crystal	system	method	remark	thermochemical onset at 0 K [eV]
the gas-phase dissociative ionization e⁻ + SbH2(vinyl) → SbH2 + C2H3⁺ + 2 e⁻	-	CCSD(T)//ωB97X-D3(BJ)	not checked against measurements	11.33
gas-phase dissociative ionization e⁻ + Ru(cod)(CO)3 → Ru(CO)3⁺ + cod + 2 e⁻	cod: 1,5-cyclooctadiene	B2GP-PLYP-D3(BJ)//ωB97X-D3(BJ)	not checked against measurements	10.53
the gas-phase dissociative ionization e⁻ + Ir(OAc) → Ir + OAc⁺ (rearranged) + 2 e⁻	-	ωB97M-V//ωB97X-D3(BJ)	not checked against measurements; a ground state's spin is unsure	10.88
the gas-phase ion-pair formation e⁻ + MoCpMe → MoMe⁺ + Cp⁻ + e⁻	-	PBE0-D3(BJ)//ωB97X-D3(BJ)	not checked against measurements	8.76
EI fragmentation SnH$_{2}$(CO) + e⁻ → [CO]⁺ + SnH$_{2}$ + 2e⁻ (gas phase)	-	CCSD(T)//ωB97X-D3(BJ)	not checked against measurements	14.38
the gas-phase ion-pair formation e⁻ + HNiPr2 → (CH3)2CHNHCH(CH2)CH3⁺ (rearranged) + H⁻ + e⁻	parent molecule: diisopropylamine	ωB97M-V//ωB97X-D3(BJ)	not checked against measurements	7.80
the gas-phase dissociative ionization e⁻ + GaBr2I → GaBrI⁺ + Br + 2 e⁻	-	B2GP-PLYP-D3(BJ)//ωB97X-D3(BJ)	not checked against measurements	10.98
gas-phase dissociative ionization e⁻ + SiH3CH2SiH2Me → CH3SiH2CH2SiH2 + H⁺ + 2 e⁻	parent molecule: 1,3-disilabutane	B2GP-PLYP-D3(BJ)//ωB97X-D3(BJ)	not checked against measurements	17.38